1. BaAs2P (C2/m), Si substituting for P, 1 in 8: r2SCAN+SOC (remark: doubtful: it includes the strain energy of another functional's geometry) energy of substitution 0.97 eV
2. LaZnSbS (No. 166), $\mathrm{Ca_{La}}$ defect, 1 in 8: r2SCAN energy of substitution 1.40 eV
3. Sr$_{2}$Pd$_{4}$CuSi$_{3}$ (No. 115), $\mathrm{Ga_{Si}}$ defect (4-fold site), 1 in 12: PET-OMat-S (machine-learned potential) energy of substitution -0.19 eV
4. delafossite PtCoO$_{2}$, $\mathrm{Cu_{Pt}}$ defect, 1 in 7: r2SCAN+rVV10 energy of substitution 0.14 eV
5. TiSnSe$_{4}$ (No. 164), $\mathrm{Al_{Sn}}$ defect, 1 in 6: r2SCAN+D3(BJ)+SOC energy of substitution -0.77 eV
6. ordered Cd$_{0.75}$Zn$_{0.25}$S$_{0.5}$Te$_{0.5}$ (No. 25), $\mathrm{As_{Te}}$ defect (next to 2 Cd and 2 Zn), 1 in 8: HSE06 energy of substitution 1.65 eV
7. K$_{2}$HfTaO$_{6}$ (No. 225), $\mathrm{Y_{K}}$ defect, 1 in 8: PBEsol energy of substitution -7.13 eV
8. calcium tellurate (No. 13), $\mathrm{Sc_{Ca}}$ defect, 1 in 8: HSE06 energy of substitution -0.16 eV
9. Ta$_{2}$NbVO$_{10}$ (No. 38), $\mathrm{Ti_{Ta}}$ defect (site 1 of 2), 1 in 4: r2SCAN energy of substitution 2.13 eV
10. TiWMn$_{4}$ (No. 216), $\mathrm{Zr_{Ti}}$ defect, 1 in 4: HSE06 energy of substitution 0.53 eV
11. beta-zirconium monosilicide, $\mathrm{Ti_{Zr}}$ defect, 1 in 12: N12 energy of substitution 0.59 eV
12. Fe$_{5}$Si$_{3}$ (No. 193), $\mathrm{Cu_{Si}}$ defect, 1 in 12: HSE06 energy of substitution 0.65 eV
13. Cs2AgNbSe4 (C2/c, No. 15), point defect I_Se, 1 in 16: PET-OMat-S (machine-learned potential) energy of substitution 0.44 eV
14. AgZnGa (I4mm), Cd substituting for Zn, 1 in 9: r2SCAN energy of substitution 0.17 eV
15. PdZrWSe$_{6}$, $\mathrm{As_{Se}}$ defect (site 4 of 6) in a sheet, 1 in 18: r2SCAN+SOC (remark: doubtful: it includes the strain energy of another functional's geometry) energy of substitution 0.59 eV
16. A15 Mo3Si (Pm-3n), Gd substituting for Mo, 1 in 24: PET-OMat-S (machine-learned potential) energy of substitution 2.50 eV